## MgHg3TeSe3 (Cm)
PET-OMAD-S (machine-learned potential) results
bulk modulus B0: 44 GPa

## CuNiCo2 (P4mm)
DFT-LDA results
orbital moment of the most magnetic element: 0.069 μB

## SnLa2CaO6 (R-3)
hybrid DFT (HSE06) results
computed bandgap: 5.76 eV

## CuSrS2 (P4/mmm)
SevenNet-0 (machine-learned potential) results
elastic constant C44: 16.38 GPa
ν (Hill average): 0.335
vL (polycrystal): 4.593 km/s
polycrystalline shear wave velocity: 2.288 km/s
Debye temperature from elastic constants: 271.7 K